First-principles data

Within DFT (r2SCAN), AuMoV2 [P4/nmm] is found to have an average Bader volume of V of 11.2 Å^3, an average Bader volume of Mo of 17.9 Å^3 and an average Bader volume of Au of 19.3 Å^3.
Within r²SCAN+rVV10, Hf3Ba4S10 [I4/mmm] is found to have an average Bader volume of Ba of 27.4 Å^3, an average Bader volume of Hf of 11.7 Å^3 and an average Bader volume of S of 29.2 Å^3.
Hf5TaRu6 [Immm] was studied in DFT (r2SCAN), where its average Bader volume of Hf equals 12.7 Å^3, its average Bader volume of Ta equals 14.2 Å^3 and its average Bader volume of Ru equals 20.3 Å^3.
CaSrAs2 [P-62m] was studied in r²SCAN+rVV10, where its average Bader volume of Sr equals 20.4 Å^3, its average Bader volume of Ca equals 15.2 Å^3 and its average Bader volume of As equals 38.8 Å^3.
YNi9Si3 [C2/m] was studied in DFT (r2SCAN), where its average Bader volume of Y equals 13.1 Å^3, its average Bader volume of Ni equals 11.8 Å^3 and its average Bader volume of Si equals 11.3 Å^3.
ZnAu4La2Ge3 [P-4m2] was studied in DFT (r2SCAN), where its average Bader volume of La equals 22.3 Å^3, its average Bader volume of Au equals 23.8 Å^3, its average Bader volume of Zn equals 14.6 Å^3 and its average Bader volume of Ge equals 17.9 Å^3.
PtLaAs [P63/mmc] was studied in DFT (r2SCAN), where its average Bader volume of La equals 20.9 Å^3, its average Bader volume of Pt equals 24.6 Å^3 and its average Bader volume of As equals 22.2 Å^3.
Within r²SCAN+rVV10, ZnBa2GeO [P21/m] is found to have an average Bader volume of Ba of 28.1 Å^3, an average Bader volume of Zn of 18.3 Å^3, an average Bader volume of Ge of 37.8 Å^3 and an average Bader volume of O of 16.7 Å^3.
Within DFT (r2SCAN), AuPd3Sb [C2/c] is found to have an average Bader volume of Pd of 16.0 Å^3, an average Bader volume of Au of 18.0 Å^3 and an average Bader volume of Sb of 17.7 Å^3.
CaC2 [Immm] was studied in DFT (r2SCAN), where its average Bader volume of Ca equals 13.0 Å^3 and its average Bader volume of C equals 18.0 Å^3.
Pd5Ba7 [C2/m] was studied in DFT (r2SCAN), where its average Bader volume of Ba equals 33.2 Å^3 and its average Bader volume of Pd equals 42.0 Å^3.
PdNiNbTa [P4mm] was studied in DFT (r2SCAN), where its average Bader volume of Ta equals 15.5 Å^3, its average Bader volume of Nb equals 15.1 Å^3, its average Bader volume of Ni equals 13.5 Å^3 and its average Bader volume of Pd equals 17.6 Å^3.
HfP2Se6 [Fdd2] was studied in r²SCAN+rVV10, where its average Bader volume of Hf equals 13.3 Å^3, its average Bader volume of P equals 14.5 Å^3 and its average Bader volume of Se equals 36.2 Å^3.
Bi5ZnSr2 [I4mm] was studied in r²SCAN+rVV10, where its average Bader volume of Sr equals 20.2 Å^3, its average Bader volume of Zn equals 24.6 Å^3 and its average Bader volume of Bi equals 36.6 Å^3.
Within DFT (r2SCAN), Li4RuPdGa2 [P-4m2] is found to have an average Bader volume of Li of 3.3 Å^3, an average Bader volume of Ru of 27.0 Å^3, an average Bader volume of Pd of 27.1 Å^3 and an average Bader volume of Ga of 20.3 Å^3.
Within r²SCAN+U+rVV10, Cs3NiCl5 [P-1] is found to have an average Bader volume of Cs of 37.4 Å^3, an average Bader volume of Ni of 12.7 Å^3 and an average Bader volume of Cl of 34.5 Å^3.
Ag5Ni2F12 [C2/m] was studied in r²SCAN+U, where its average Bader volume of Ag equals 17.2 Å^3, its average Bader volume of Ni equals 8.6 Å^3 and its average Bader volume of F equals 13.3 Å^3.
PdMg2Sc2 [I4/mmm] was studied in DFT (r2SCAN), where its average Bader volume of Sc equals 14.0 Å^3, its average Bader volume of Mg equals 24.2 Å^3 and its average Bader volume of Pd equals 29.2 Å^3.
Within DFT (r2SCAN), LiKSiP2 [C2/m] is found to have an average Bader volume of K of 23.1 Å^3, an average Bader volume of Li of 3.3 Å^3, an average Bader volume of Si of 10.4 Å^3 and an average Bader volume of P of 36.4 Å^3.
Within DFT (r2SCAN), IrMoNbZr [F-43m] is found to have an average Bader volume of Zr of 12.5 Å^3, an average Bader volume of Nb of 14.1 Å^3, an average Bader volume of Mo of 18.4 Å^3 and an average Bader volume of Ir of 23.2 Å^3.
La5CO4 [Immm] was studied in DFT (r2SCAN), where its average Bader volume of La equals 20.9 Å^3, its average Bader volume of C equals 18.3 Å^3 and its average Bader volume of O equals 13.9 Å^3.
FeNi2Ir [P4/mmm] was studied in DFT (r2SCAN), where its average Bader volume of Fe equals 9.7 Å^3, its average Bader volume of Ni equals 10.7 Å^3 and its average Bader volume of Ir equals 17.0 Å^3.
Ta2Sr3O7 [I4/mmm] was studied in DFT (r2SCAN), where its average Bader volume of Sr equals 16.8 Å^3, its average Bader volume of Ta equals 9.8 Å^3 and its average Bader volume of O equals 13.9 Å^3.
Sr2BiAs2 [P4/mbm] was studied in r²SCAN+rVV10, where its average Bader volume of Sr equals 19.4 Å^3, its average Bader volume of Bi equals 35.6 Å^3 and its average Bader volume of As equals 33.8 Å^3.
CoNb2P6O21 [P21/c] was studied in r²SCAN+U, where its average Bader volume of Co equals 9.0 Å^3, its average Bader volume of Nb equals 8.8 Å^3, its average Bader volume of P equals 2.8 Å^3 and its average Bader volume of O equals 16.3 Å^3.
Within DFT (r2SCAN), Zn3Zr2 [P4/mbm] is found to have an average Bader volume of Zr of 16.5 Å^3 and an average Bader volume of Zn of 18.6 Å^3.
Within DFT (r2SCAN), CoTiB [P-62m] is found to have an average Bader volume of Ti of 8.5 Å^3, an average Bader volume of Co of 11.4 Å^3 and an average Bader volume of B of 10.4 Å^3.
Y4InGe3 [Pmm2] was studied in DFT (r2SCAN), where its average Bader volume of Y equals 17.5 Å^3, its average Bader volume of In equals 32.0 Å^3 and its average Bader volume of Ge equals 30.2 Å^3.
Within DFT (r2SCAN), BaTcP2O8 [C2/m] is found to have an average Bader volume of Ba of 25.1 Å^3, an average Bader volume of Tc of 10.4 Å^3, an average Bader volume of P of 2.9 Å^3 and an average Bader volume of O of 15.4 Å^3.
Within DFT (r2SCAN), Bi2Te2O7 [C2/m] is found to have an average Bader volume of Bi of 21.3 Å^3, an average Bader volume of Te of 18.0 Å^3 and an average Bader volume of O of 15.2 Å^3.
MoW2Ti3B4 [Amm2] was studied in DFT (r2SCAN), where its average Bader volume of Ti equals 9.2 Å^3, its average Bader volume of W equals 15.4 Å^3, its average Bader volume of Mo equals 14.0 Å^3 and its average Bader volume of B equals 10.1 Å^3.
MgYCsS3 [Cmcm] was studied in r²SCAN+rVV10, where its average Bader volume of Cs equals 37.8 Å^3, its average Bader volume of Y equals 14.5 Å^3, its average Bader volume of Mg equals 5.9 Å^3 and its average Bader volume of S equals 36.4 Å^3.